RPBE predicts that diffusive transport of silver along the Σ3[1-10](112) symmetric tilt GB in rhodium (fcc) (remark: the same calculation in r2SCAN missed its lab check) has an Ea along [1-10], with any defect formation energy included of 2.23 eV, an Ea along [11-1], with any defect formation energy included of 2.43 eV, a minimum activation energy over directions, referenced to bulk diffusion of -0.97 eV and a lowest grain-boundary diffusion activation energy relative to bulk, including the segregation energy of -1.32 eV.

RPBE gives C diffusion along the Σ11 [1-10] symmetric tilt boundary with a (113) boundary plane in fcc Au (remark: the same calculation in r2SCAN missed its lab check) an Ea along [1-10], with any defect formation energy included of 0.50 eV, an Ea along [33-2], with any defect formation energy included of 0.69 eV, a minimum activation energy over directions, referenced to bulk diffusion of 0.01 eV and a lowest grain-boundary diffusion activation energy relative to bulk, including the segregation energy of -0.42 eV.

PBEsol gives cobalt diffusion along the (20-21)[1-210] symmetric tilt grain boundary in hexagonal close-packed ruthenium (remark: the same calculation in r2SCAN missed its lab check) an Ea along [1-210], with any defect formation energy included of 3.55 eV, an Ea along [10-1-4], with any defect formation energy included of 4.61 eV, a minimum activation energy over directions, referenced to bulk diffusion of -1.64 eV and a lowest grain-boundary diffusion activation energy relative to bulk, including the segregation energy of -1.98 eV.

PBEsol predicts that Th grain boundary diffusion along the Σ9 (114)[1-10] symmetric tilt boundary in fcc Ir (remark: the same calculation in r2SCAN missed its lab check) has an Ea along [1-10], with any defect formation energy included of 2.33 eV, an Ea along [22-1], with any defect formation energy included of 5.09 eV, a minimum activation energy over directions, referenced to bulk diffusion of -1.05 eV and a lowest grain-boundary diffusion activation energy relative to bulk, including the segregation energy of -4.62 eV.